CuZnSe2 (copper zinc selenide) in Pmn21 by r2SCAN => L* value 35, CIELAB a* 32, b* -5, chroma C* 32